| compound | space group | system | functional | remark | density of states N(E) averaged over approximately E<sub>F</sub> ± 0.2 eV [states/eV per atom] |
|---|---|---|---|---|---|
| TaInS<sub>2</sub> | P-6m2 | (11-20) facet, thickness t = 9.8 Å | DFT-PBEsol | - | 0.399 |
| hexagonal close-packed lutetium | - | (0001) facet, thickness t = 10.9 Å | DFT-PBE | - | 2.352 |
| Sr<sub>4</sub>In<sub>2</sub>PN | Amm2 | (010) facet, thickness t = 7.9 Å | DFT-PBE | doubtful | 0.406 |
| HfN (hafnium nitride) | P6<sub>3</sub>/mmc | (10-10) facet, thickness t = 5.5 Å | DFT-PBE | doubtful | 0.318 |